Simulation summary

[DFT-r2SCAN] RhPd3(100) slab in I4/mmm, no. 139, 5.8 Å thick film (remark: doubtful): electron work function = 4.9 eV
[DFT-r2SCAN] Ti3Pt2NiSi3(11-20) slab in P3m1, no. 156, 6.1 Å thick film: electron work function = 4.2 eV
[mBEEF] AgCuAl3(110) slab in I4mm, no. 107, 5.9 Å thick film: electron work function = 4.6 eV
[TASK] BaNiGe, (001) film, about 8 Å thick, orientation given in the ordered crystal's axes, with tin in place of the outermost germanium: electron work function = 4.0 eV
[HSEsol] PtPd3(11-20) slab in P-6m2, no. 187, 8.2 Å thick film: electron work function = 4.9 eV
[DFT-HSE06] Ti2RuSi2, (100) film, about 9 Å thick, orientation given in the ordered crystal's axes, with vanadium in place of the outermost titanium: electron work function = 4.8 eV
[DFT-PBEsol] Fe2Ir(001) slab in Cmcm, no. 63, 6.0 Å thick film (remark: not the ground state; doubtful): electron work function = 5.1 eV
[vdW-DF-cx] Ti4Co3 in P63/m, (0001) surface, 8.4 Å film: electron work function = 3.6 eV